{"compound": "wurtzite beryllia", "system": "Ir_Be center", "method": "r2SCAN", "distance from the Ir atom to its nearest neighbour, O (charge +3) [Å]": 1.84, "displacement of the Ir atom from the lattice site (charge +3) [Å]": 0.27, "distance from the Ir atom to its nearest neighbour, O (charge +2) [Å]": 1.90, "displacement of the Ir atom from the lattice site (charge +2) [Å]": 0.30, "distance from the Ir atom to its nearest neighbour, O (charge +1) [Å]": 1.98, "displacement of the Ir atom from the lattice site (charge +1) [Å]": 0.26}
{"compound": "monoclinic hafnia", "space_group": "P21/c, #14", "system": "Ir_Hf center", "method": "r2SCAN", "distance from the Ir atom to its nearest neighbour, O (charge -5) [Å]": 1.95, "displacement of the Ir atom from the lattice site (charge -5) [Å]": 1.41}
{"compound": "magnesium aluminum oxide spinel", "space_group": "Fd-3m, #227", "system": "Ir_Mg center", "method": "r2SCAN", "distance from the Ir atom to its nearest neighbour, O (charge 0) [Å]": 2.08, "displacement of the Ir atom from the lattice site (charge 0) [Å]": 0.00, "distance from the Ir atom to its nearest neighbour, O (charge -2) [Å]": 1.92, "displacement of the Ir atom from the lattice site (charge -2) [Å]": 0.81, "distance from the Ir atom to its nearest neighbour, O (charge -3) [Å]": 1.97, "displacement of the Ir atom from the lattice site (charge -3) [Å]": 0.82}
{"compound": "α-gallium(III) oxide", "space_group": "R-3c, #167", "system": "Ir_Ga center", "method": "r2SCAN", "distance from the Ir atom to its nearest neighbour, O (charge 0) [Å]": 2.05, "displacement of the Ir atom from the lattice site (charge 0) [Å]": 0.14}
{"compound": "cubic scandia", "space_group": "Ia-3, #206", "system": "Ir_Sc center, Wyckoff 8a site, 6-fold coordinated by O, mean neighbour distance 2.12 Å", "method": "r2SCAN", "distance from the Ir atom to its nearest neighbour, O (charge +3) [Å]": 1.95, "displacement of the Ir atom from the lattice site (charge +3) [Å]": 0.00, "distance from the Ir atom to its nearest neighbour, O (charge +1) [Å]": 2.03, "displacement of the Ir atom from the lattice site (charge +1) [Å]": 0.00, "distance from the Ir atom to its nearest neighbour, O (charge -3) [Å]": 1.99, "displacement of the Ir atom from the lattice site (charge -3) [Å]": 1.19}